DFT results

monoclinic HfO2(-111) hydroxylated to 2.3 bridged and 2.3 terminal OH groups/nm², Sn atom (in C4H13N2OSn; bonded to 2 N and O, and to 2 O of the surface) of the adsorbed product of the step O-Sn(NMe2)3* + H2O → O-Sn(NMe2)2(OH)* + HNMe2 (earlier: Sn(NMe2)4 binds at O-H and loses NMe2 as HNMe2), coverage 0.76 per nm²; HSE06 ΔSCF on r²SCAN+rVV10 geometries (remark: its lab check passed, but had no case like this; its calibration, in a metal, may not carry over; the product may have lower forms); EB(Sn 3d5/2) (adsorbate-free surface E_vac = 0, calibrated to one experimental line) 491.79 eV